{"compound": "H-terminated Si(100)-(2×1) (one H per dimer atom)", "system": "etch step (*Si)2(*SiH)SnH + HCl(g) → (*Si)(*SiH)SnHCl + *SiH (HCl breaking the Sn-Si back bond; Sn in place of the reacting Si atom), computational cell spanning 1.18 nm² in the surface plane", "method": "rev-vdW-DF2//r2SCAN+rVV10", "remark": "not checked against measurements", "reactant adsorption energy (negative if bound) [eV]": -0.19, "reaction energy from separated reactants to product [eV]": -0.11}
{"compound": "OH-functionalized amorphous SiO₂ (4.1 groups/nm²)", "system": "reaction O-H* + O-B(OEt)2* → (O)2B(OEt)* + EtOH (later ligand exchange; following O-H* + B(OEt)3 → O-B(OEt)2* + EtOH; the grafted B is bonded to one O of the surface), calculated in a cell of 1.45 square nanometers", "method": "HSE06-D3(BJ)//r2SCAN+rVV10 with a CCSD(T) cluster correction", "remark": "r2SCAN+rVV10 missed its lab check on barriers; one patch of a glass that a learned potential made", "barrier height ΔE‡ [eV]": 1.10, "reverse barrier from the adsorbed products [eV]": 0.47, "overall barrier for reaction and desorption, taken as the largest uphill energy difference from any earlier to any later state [eV]": 1.10}